{"formula": "amorphous In-Ga-Zn oxide (In:Ga:Zn = 3:2:1)", "case": "O atom (bonded to 2 In and 2 Ga at 2.00 to 2.28 Å), defect-free, quenched sample 8", "xc": "LAK on r2SCAN geometries", "remark": "such values missed their lab check; a learned potential made the glass", "¹⁷O quadrupolar coupling constant C_Q [MHz]": -2.43}